Computed values

Q: What does PBEsol give for a thin film exposing the (001) face of Ag4Cu (approx. thickness: 9 Å, orientation: {111} (parent cubic basis), substitution: Li for outermost Ag)?
A: The electron work function is 3.60 eV.

Q: What does rSCAN give for LaFeAl11 in P-1?
A: The density of states N(E) averaged over approximately EF ± 0.4 eV is 0.434 states/eV per atom.

Task: estimate the DD-RSH-CAM result for Cs2NaAuF6 in I4/mmm (remark: doubtful).
Answer: calculated maximum bandgap in the neighbourhood of the Fermi energy 6.391 eV

Q: What does HSE06 give for a neutral copper antisite on the aluminum site in ScCu9Al2 in C2/m (36-atom host supercell)?
A: The density of states N(E) averaged over approximately EF ± 0.4 eV is 0.367 states/eV per atom.

Q: What does r²SCAN+rVV10 give for La2NiPtO6 (010) in P21/c (film 11.3 angstroms in thickness)?
A: The ionization energy is 5.53 eV.

Q: What does MACE-MPA-0 (machine-learned potential) give for tin on the germanium site in YFeGe in I4/mmm (on 1 of 10 sublattice sites)?
A: The substitution energy E_sub is 0.88 eV.

Q: What does PBEsol give for antimony on the copper site (site 1 of 2) in Ba2Cu3O4Br2 in Fmmm (on 1 of 9 sublattice sites)?
A: The density of states N(E) averaged over approximately EF ± 0.4 eV is 0.185 states/eV per atom, the spin polarization near the Fermi level is 22.51 %, the net spin magnetic moment per cell is 1.708 μB and the largest on-site spin moment is 0.492 μB.

Q: What does PBEsol give for a neutral missing tin atom in ZrRuFeSn in F-43m (32-atom simulation cell, with respect to the elemental phases)?
A: The energy of formation is 5.41 eV.

Task: estimate the HSE06 result for lithium on the niobium site in WC-type niobium nitride in P-6m2 (on 1 of 18 sublattice sites).
Answer: density of states N(E) averaged over approximately EF ± 0.4 eV 0.126 states/eV per atom

Q: What does PBEsol give for the (001) surface of TiGa in I41/amd (14.4 Å film)?
A: The surface energy σ is 1.57 J m⁻².

Task: estimate the HSE06 result for the (100) surface of YGe3 in Cmcm (8.0 Å film) (remark: doubtful: it includes the strain energy of another functional's geometry).
Answer: surface energy σ 1.17 J m⁻²

Q: What does rVV10 give for a neutral missing niobium atom (site 1 of 2) in Nb4GeSe8 in P-1 (26-atom host supercell)?
A: The density of states N(E) averaged over approximately EF ± 0.4 eV is 0.433 states/eV per atom.

Q: What does r²SCAN give for neutral carbon in an interstitial position in La2IrPt3Si4 in P-4m2 (40-atom host supercell)?
A: The density of states N(E) averaged over approximately EF ± 0.4 eV is 0.419 states/eV per atom.

Task: estimate the PBEsol result for MnFe2Co3 in P4/mmm.
Answer: lowest ω_opt(Γ) (< 0 if imaginary) 154.9 cm^-1

Q: What does LDA give for a neutral missing hydrogen atom in Li4HF3 in Pm-3m (32-atom host supercell)?
A: The net spin magnetic moment per cell is 1 μB and the largest on-site spin moment is 0.030 μB.

Task: estimate the PBEsol result for TiMnFePt in F-43m.
Answer: lowest ω_opt(Γ) (< 0 if imaginary) 178.6 cm^-1

Task: estimate the r²SCAN result for the (100) surface of Hf2In4Ga in P4/mbm (15.0 Å film).
Answer: surface energy σ 1.37 J m⁻²

Task: estimate the HSEsol result for rhodium on the iridium site in Rb3IrO4 in I4/mmm (on 1 of 4 sublattice sites).
Answer: calculated electronic gap between occupied and empty levels 1.048 eV, net spin magnetic moment per cell 8 μB and largest on-site spin moment 0.835 μB

Task: estimate the PBEsol result for gallium on the indium site (7-fold site) in Sr3Au2In7 in C2/m (on 1 of 21 sublattice sites).
Answer: density of states N(E) averaged over approximately EF ± 0.4 eV 0.415 states/eV per atom

Task: estimate the HSE06 result for TaPd2 in Immm (remark: doubtful: it includes the strain energy of another functional's geometry).
Answer: ΔHf -0.58 eV per atom

Q: What does r²SCAN give for tellurium on the tin site in Ca2SnO4 (calcium orthostannate) in Pbam (on 1 of 8 sublattice sites)?
A: The substitution energy E_sub is 3.35 eV.

Task: estimate the r²SCAN result for neutral carbon in an interstitial position in bcc sodium (32-atom simulation cell, with respect to the elemental phases).
Answer: energy of formation 3.65 eV

Q: What does PBEsol give for a neutral silicon antisite on the vanadium site in V2CSi in P63/mmc (32-atom simulation cell, with respect to the elemental phases)?
A: The energy of formation is 3.30 eV.

Task: estimate the HSE06 result for Li4Sr4BiSb3 in I4mm.
Answer: theoretical density 4.694 g/cm^3, average nearest-neighbor distance ⟨dNN⟩ 3.044 Å, a 6.737 Å, unit-cell edge length c 14.85 Å, average distance from Bi to its 4 nearest neighbors 2.924 Å and average distance from Sb to its 4 nearest neighbors 2.884 Å